First-principles data

Task: estimate the HSE06 with spin–orbit coupling result for conduction-band electrons in CuGeIrS4 (space group Imma).
Answer: S (600 K, doping 1e+18 cm⁻³) -504 uV/K, S (600 K, doping 1e+19 cm⁻³) -310 uV/K, S (600 K, doping 1e+20 cm⁻³) -142 uV/K and S (600 K, doping 1e+21 cm⁻³) -51 uV/K

Q: What does HSE06 with spin–orbit coupling give for electrons in YN (space group P63/mmc)?
A: The S (600 K, doping 1e+18 cm⁻³) is -530 uV/K, the S (600 K, doping 1e+19 cm⁻³) is -333 uV/K, the S (600 K, doping 1e+20 cm⁻³) is -152 uV/K and the S (600 K, doping 1e+21 cm⁻³) is -42 uV/K.

Task: estimate the HSE06 with spin–orbit coupling result for conduction-band electrons in β-zirconium monosilicide (space group Cmcm).
Answer: S (600 K, doping 1e+18 cm⁻³) -21 uV/K, S (600 K, doping 1e+19 cm⁻³) -21 uV/K, S (600 K, doping 1e+20 cm⁻³) -21 uV/K and S (600 K, doping 1e+21 cm⁻³) -20 uV/K

Q: What does HSE06 with spin–orbit coupling give for holes in the valence band of NaLi5Sn4 (space group R3m)?
A: The S (600 K, doping 1e+18 cm⁻³) is -16 uV/K, the S (600 K, doping 1e+19 cm⁻³) is -16 uV/K, the S (600 K, doping 1e+20 cm⁻³) is -16 uV/K and the S (600 K, doping 1e+21 cm⁻³) is -13 uV/K.